DFT results

Within HISS+SOC, Pb2HgSSe2 in P3m1 (on the lattice of Cd2HgSSe2) (remark: doubtful: a control may not isolate what it is meant to, or may not be quite as described) is found to have a calculated band gap Eg of 0.66 eV.